HSE predicts that carbon substituting for oxygen near the interface of amorphous HfO2 on amorphous In3GaZn2O8 (2.5 Å into the amorphous In3GaZn2O8 from interface 1) (remark: one site in one model; a metastable level; the glass itself may hold the carrier; includes a wider rearrangement of the stack; its depth differs with its charge; this method missed its lab check) has a thermodynamic transition level ε(+3/+2) relative to the valence band maximum of amorphous In3GaZn2O8 of 1.90 eV. HSE predicts that nitrogen on the oxygen site with added hydrogen near the interface of a-Al2O3 on a-In3GaZn2O8 (0.1 Å into the amorphous In3GaZn2O8 from interface 1) (remark: one site in one model; the passivant doesn't stay bonded at the defect; includes a wider rearrangement of the stack; an unsure charge correction; its depth differs with its charge; this method missed its lab check) has a thermodynamic transition level ε(+6/+5) relative to the valence band maximum of amorphous In3GaZn2O8 of 1.06 eV.